Compound; Space group; Case; Method; net spin moment [μB per atom]
MnGeS4; C2/m; two-dimensional structure, 2 layers thick; rVV10; 0.47